With HSE06 on r2SCAN geometries, we obtain for a Ga atom (bonded to 4 O at 1.83 to 1.87 Å) in low-density amorphous structure of InGaZnO4 at 5.24 grams per cubic centimetre (pristine structure from quench run 7) (remark: such values missed their lab check; a learned potential made the glass) a nuclear quadrupole coupling constant C_Q of ⁷¹Ga of 8.5 MHz.